DFT results

## pristine monoclinic HfO$_2$(001), Xe atom (bonded to Hf of the surface) of reacted XeF2 (split into Xe (on Hf) and 2 × F (on Hf)), coverage = 0.95/nm2
r2SCAN+rVV10 results
remark: the surface is metastable, as it has a lower form; other products may be lower
interatomic distance of the Xe-Hf bond (adsorbate to substrate): 3.47 Å
vertical distance above the highest heavy atom of the adsorbate-free surface: 2.0 Å